| Crystal | System | Functional | Remark | Saturation coverage (until sites run out or further molecules gain over 0.7 eV less than the first) [molecules per nm²] |
|---|---|---|---|---|
| amorphous SiO2 with 4.1 OH per nm² | inhibitor layer of isopropanol (bound by iPrOH → C3H7O* + H*, opening a bond of the surface), 1.45 nm² cell | ωB97M-V//r2SCAN+rVV10 | r2SCAN+rVV10 missed its lab check on layers' densities and losses; one more molecule would fit; one patch of a glass that a learned potential made; sensitive to the site; the slab has a lower form; this layer may not form | 1.4 |